Computed values

We ran DFT (r2SCAN) on tetragonal Mo2Al3 (I4/mmm) and found that its reflectance at 589 nm is 55.42 %, its refractive index at 589 nm is 3.415, its extinction coefficient at 589 nm is 3.339, its refractive index at 193 nm is 2.051 and its extinction coefficient at 193 nm is 2.945. We ran DFT (r2SCAN) on tetragonal Sc2Cu2Al (P4/mbm) (on the lattice of Sc2Cu2In) and found that its reflectance at 589 nm is 57.51 %, its refractive index at 589 nm is 2.728, its extinction coefficient at 589 nm is 3.432, its refractive index at 193 nm is 1.309 and its extinction coefficient at 193 nm is 2.194. When orthorhombic TiSe (Pnma) (-1.2% biaxial strain in the (001) plane) is calculated with DFT (r2SCAN), the reflectance at 589 nm is 47.78 %, the refractive index at 589 nm is 2.886, the extinction coefficient at 589 nm is 2.647, the refractive index at 193 nm is 2.184 and the extinction coefficient at 193 nm is 2.155. When orthorhombic Hf2Fe2Zn (Immm) is calculated with DFT (PBEsol), the reflectance at 589 nm is 56.11 %, the refractive index at 589 nm is 2.824, the extinction coefficient at 589 nm is 3.333, the refractive index at 193 nm is 1.320 and the extinction coefficient at 193 nm is 2.084. We ran DFT (r2SCAN) on hexagonal Hf6PtAl2 (P-62m) (-0.8% uniaxial strain along [1-100]) and found that its reflectance at 589 nm is 48.93 %, its refractive index at 589 nm is 3.782, its extinction coefficient at 589 nm is 2.599, its refractive index at 193 nm is 1.608 and its extinction coefficient at 193 nm is 1.956. We ran DFT (r2SCAN) on tetragonal Ti4N5 (I4/m) (+3.6% shear strain between [110] and [001]) and found that its reflectance at 589 nm is 39.87 %, its refractive index at 589 nm is 3.583, its extinction coefficient at 589 nm is 1.682, its refractive index at 193 nm is 2.170 and its extinction coefficient at 193 nm is 1.973. When SnSiAs2 (I-42d) is calculated with SCAN, the reflectance at 589 nm is 54.51 %, the refractive index at 589 nm is 3.972, the extinction coefficient at 589 nm is 3.194, the refractive index at 193 nm is 0.961 and the extinction coefficient at 193 nm is 2.240. When orthorhombic In3Ga3PSb5 (Pmm2) is calculated with BEEF-vdW (remark: doubtful), the reflectance at 589 nm is 75.55 %, the refractive index at 589 nm is 2.655, the extinction coefficient at 589 nm is 5.484 and the refractive index at 193 nm is 0.599. When Sn3GeTe4 (P2/c) is calculated with DFT (PBEsol), the reflectance at 589 nm is 77.08 %, the refractive index at 589 nm is 2.829, the extinction coefficient at 589 nm is 5.891, the refractive index at 193 nm is 1.428 and the extinction coefficient at 193 nm is 2.068. We ran BEEF-vdW on tetragonal Sc4FePt (P4/mmm) and found that its reflectance at 589 nm is 48.31 %, its refractive index at 589 nm is 2.449, its extinction coefficient at 589 nm is 2.656, its refractive index at 193 nm is 0.951 and its extinction coefficient at 193 nm is 1.967. When tetragonal RuAl2 (I4/mmm) (-2% uniaxial strain along [110]) is calculated with TASK, the reflectance at 589 nm is 40.37 %, the refractive index at 589 nm is 4.367, the extinction coefficient at 589 nm is 0.699, the refractive index at 193 nm is 2.138 and the extinction coefficient at 193 nm is 2.432. We ran DFT (PBEsol) on rhombohedral FeMoF6 (R-3) (on the lattice of CuMoF6) and found that its reflectance at 589 nm is 4.253 %, its refractive index at 589 nm is 1.467, its extinction coefficient at 589 nm is 0.207, its refractive index at 193 nm is 1.748 and its extinction coefficient at 193 nm is 0.651. When trigonal GeSnS2Te2 (P-3m1) is calculated with rev-vdW-DF2, the reflectance at 589 nm is 49.51 %, the refractive index at 589 nm is 2.433, the extinction coefficient at 589 nm is 2.737, the refractive index at 193 nm is 1.098 and the extinction coefficient at 193 nm is 2.168. When hexagonal Mg4IrPtAl2 (P-6m2) (at 6 GPa) is calculated with DFT (r2SCAN), the reflectance at 589 nm is 42.96 %, the refractive index at 589 nm is 2.771, the extinction coefficient at 589 nm is 2.283 and the extinction coefficient at 193 nm is 1.760. When HgSnSe (P4/nmm) is calculated with MGGAC, the reflectance at 589 nm is 55.23 %, the refractive index at 193 nm is 0.771 and the extinction coefficient at 193 nm is 1.741. We ran v2-sregTM on tetragonal Nb4W5Ta (P4/mmm) and found that its reflectance at 589 nm is 54.08 %, its refractive index at 589 nm is 3.061, its refractive index at 193 nm is 1.046 and its extinction coefficient at 193 nm is 3.040. When cubic NbPt (Pm-3m) is calculated with DFT (r2SCAN), the reflectance at 589 nm is 69.42 %, the extinction coefficient at 589 nm is 3.242 and the refractive index at 193 nm is 1.676. When Zr4MoCo (I422) is calculated with DFT (r2SCAN), the reflectance at 589 nm is 61.82 %, the refractive index at 589 nm is 3.203, the extinction coefficient at 589 nm is 3.987, the refractive index at 193 nm is 1.072 and the extinction coefficient at 193 nm is 2.426. When orthorhombic MgVO3 (Cmcm) (-1% biaxial strain in the (010) plane) is calculated with OFR2, the reflectance at 589 nm is 13.62 %, the refractive index at 589 nm is 2.029, the extinction coefficient at 589 nm is 0.469, the refractive index at 193 nm is 2.168 and the extinction coefficient at 193 nm is 1.016. We ran r2SCAN+D3(BJ) on monoclinic TiPt2Se6 (C2/m) and found that its reflectance at 589 nm is 44.40 %, its refractive index at 589 nm is 4.015, its extinction coefficient at 589 nm is 1.932, its refractive index at 193 nm is 1.741 and its extinction coefficient at 193 nm is 1.461. We ran MS-PBEl on tetragonal Ti4RuAu (P4/mmm) (+1.2% uniaxial strain along [001]) and found that its reflectance at 589 nm is 59.35 %, its refractive index at 589 nm is 3.778, its extinction coefficient at 589 nm is 3.788, its refractive index at 193 nm is 1.154 and its extinction coefficient at 193 nm is 2.402. We ran BEEF-vdW on Cu6SiGe (Pmm2) and found that its reflectance at 589 nm is 52.23 %, its refractive index at 589 nm is 2.930, its extinction coefficient at 589 nm is 3.014, its refractive index at 193 nm is 1.431 and its extinction coefficient at 193 nm is 2.032. When delta′-Ti2N is calculated with DFT (PBEsol), the reflectance at 589 nm is 54.82 %, the refractive index at 589 nm is 3.188, the extinction coefficient at 589 nm is 3.269, the refractive index at 193 nm is 1.732 and the extinction coefficient at 193 nm is 1.917. We ran DFT (PBEsol) on hexagonal Ti2SnN (P6_3/mmc) and found that its reflectance at 589 nm is 51.34 %, its refractive index at 589 nm is 3.233, its extinction coefficient at 589 nm is 2.943, its refractive index at 193 nm is 1.586 and its extinction coefficient at 193 nm is 2.322. When monoclinic Ba2ScMoO6 (C2/m) (on the lattice of Ca2ScMoO6) is calculated with DFT (PBEsol), the reflectance at 589 nm is 9.607 %, the refractive index at 589 nm is 1.898, the extinction coefficient at 589 nm is 0.031, the refractive index at 193 nm is 2.631 and the extinction coefficient at 193 nm is 0.367. We ran DFT (r2SCAN) on hexagonal GdTiO3 (P6_3/mmc) and found that its reflectance at 589 nm is 27.03 %, its refractive index at 589 nm is 0.743, its extinction coefficient at 589 nm is 1.017, its refractive index at 193 nm is 2.350 and its extinction coefficient at 193 nm is 0.854. When Ir3Al (I4/mcm) is calculated with MS-PBEl, the reflectance at 589 nm is 56.84 %, the refractive index at 589 nm is 3.955, the extinction coefficient at 589 nm is 3.479, the refractive index at 193 nm is 1.697 and the extinction coefficient at 193 nm is 1.939. We ran DFT (r2SCAN) on tetragonal Mn2FePtPd2 (P4mm) (remark: not the ground state) and found that its reflectance at 589 nm is 54.48 %, its extinction coefficient at 589 nm is 3.050, its refractive index at 193 nm is 1.084 and its extinction coefficient at 193 nm is 1.852. When TiAl3N4 (Pm-3m) is calculated with TASK, the reflectance at 589 nm is 10.63 %, the refractive index at 589 nm is 0.544, the extinction coefficient at 589 nm is 0.224, the refractive index at 193 nm is 2.733 and the extinction coefficient at 193 nm is 1.024. We ran DFT (PBEsol) on tetragonal TiCo5Pt4 (P4/mmm) and found that its reflectance at 589 nm is 63.75 %, its refractive index at 589 nm is 2.793, its extinction coefficient at 589 nm is 4.053, its refractive index at 193 nm is 1.264 and its extinction coefficient at 193 nm is 1.900. We ran DFT (PBEsol) on tetragonal Ta5AgIn4 (P4/mmm) (at 16 GPa) (remark: doubtful) and found that its reflectance at 589 nm is 54.16 %, its refractive index at 589 nm is 2.472, its extinction coefficient at 589 nm is 3.085 and its extinction coefficient at 193 nm is 2.434. We ran rev-vdW-DF2 on TaReTe4 (Amm2) and found that its reflectance at 589 nm is 42.62 %, its refractive index at 589 nm is 4.273, its extinction coefficient at 589 nm is 1.408, its refractive index at 193 nm is 1.497 and its extinction coefficient at 193 nm is 2.039.